glassy Ti0.65Ta0.35O2.175; r2SCAN+rVV10 (remark: a learned potential made the glass); gravimetric density 5.526 g/cc; Young's modulus 103 GPa; average cation coordination 5.68; mean nearest-neighbour bond distance 1.951 Å; energy of formation ΔEf -3.19 eV per atom
glassy Si0.72Sr0.28O1.72; r2SCAN+rVV10 (remark: a learned potential made the glass); gravimetric density 2.982 g/cc; Young's modulus 59.1 GPa; average cation coordination 4.72; mean nearest-neighbour bond distance 2.006 Å; energy of formation ΔEf -3.09 eV per atom
glassy Ge17In12Si35Te36; r2SCAN+rVV10 (remark: a learned potential made the glass); gravimetric density 4.746 g/cc; Young's modulus 40.3 GPa; ⟨CN⟩ 3.32; mean nearest-neighbour bond distance 2.589 Å; energy of formation ΔEf 0.0199 eV per atom
glassy Se53Si47; r2SCAN+rVV10 (remark: a learned potential made the glass); gravimetric density 3.255 g/cc; Young's modulus 29.6 GPa; ⟨CN⟩ 2.95; mean nearest-neighbour bond distance 2.317 Å; energy of formation ΔEf -0.260 eV per atom
glassy Zn0.76Si0.24O1.24; r2SCAN+rVV10 (remark: a learned potential made the glass); gravimetric density 4.626 g/cc; Young's modulus 85.6 GPa; average cation coordination 4.19; mean nearest-neighbour bond distance 1.905 Å; energy of formation ΔEf -2.01 eV per atom
glassy AlLaHfOxNy (Al:La:Hf = 37:37:26, O:N = 84:16); r2SCAN+rVV10 (remark: a learned potential made the glass); gravimetric density 6.187 g/cc; Young's modulus 108 GPa; average cation coordination 5.54; mean nearest-neighbour bond distance 2.199 Å; energy of formation ΔEf -3.21 eV per atom
amorphous Si83Li17 oxide; r2SCAN+rVV10 (remark: a learned potential made the glass); gravimetric density 2.272 g/cc; Young's modulus 68.7 GPa; average cation coordination 3.96; mean nearest-neighbour bond distance 1.682 Å; energy of formation ΔEf -2.90 eV per atom
glassy Al0.56Hf0.35Nb0.09O1.765; r2SCAN+rVV10 (remark: a learned potential made the glass); gravimetric density 5.896 g/cc; Young's modulus 153 GPa; average cation coordination 5.37; mean nearest-neighbour bond distance 1.951 Å; energy of formation ΔEf -3.36 eV per atom
amorphous Sb16Ge14Te63Se7; r2SCAN+rVV10 (remark: a learned potential made the glass); gravimetric density 5.550 g/cc; Young's modulus 19.5 GPa; ⟨CN⟩ 2.59; mean nearest-neighbour bond distance 2.753 Å; energy of formation ΔEf 0.0186 eV per atom
glassy Ta0.61Al0.3Te0.09O2.155; r2SCAN+rVV10 (remark: a learned potential made the glass); gravimetric density 6.279 g/cc; Young's modulus 89.9 GPa; average cation coordination 5.13; mean nearest-neighbour bond distance 1.917 Å; energy of formation ΔEf -2.90 eV per atom
glassy Ge24S39Sb37; r2SCAN+rVV10 (remark: a learned potential made the glass); gravimetric density 4.507 g/cc; Young's modulus 29.2 GPa; ⟨CN⟩ 2.91; mean nearest-neighbour bond distance 2.540 Å; energy of formation ΔEf -0.0857 eV per atom
melt-quenched amorphous Si23W77; r²SCAN (remark: a learned potential made the glass); gravimetric density 15.96 g/cc; ⟨CN⟩ 12.5; mean nearest-neighbour bond distance 2.813 Å; energy of formation ΔEf 0.184 eV per atom
glassy AlHfOxNy (Al:Hf = 79:21, O:N = 54:46); r2SCAN+rVV10 (remark: a learned potential made the glass); gravimetric density 4.951 g/cc; Young's modulus 185 GPa; average cation coordination 4.51; mean nearest-neighbour bond distance 1.926 Å; energy of formation ΔEf -2.40 eV per atom
amorphous Zn39In37Sn24 oxide; r2SCAN+rVV10 (remark: a learned potential made the glass); gravimetric density 6.434 g/cc; Young's modulus 111 GPa; average cation coordination 5.19; mean nearest-neighbour bond distance 2.086 Å; energy of formation ΔEf -1.70 eV per atom
amorphous Si71B24Y5 oxynitride with 63% N; r2SCAN+rVV10 (remark: a learned potential made the glass); gravimetric density 2.708 g/cc; Young's modulus 135 GPa; average cation coordination 3.81; mean nearest-neighbour bond distance 1.702 Å; energy of formation ΔEf -1.65 eV per atom
glassy Ge5S26.6Sb12Se56.4; a learned potential; specific mass 3.920 g/cc; atom density 33.09 atoms/nm³